Task: estimate the SevenNet-0 (machine-learned potential) result for F6LiOs (space group R-3).
Answer: volume per atom 14 A^3/atom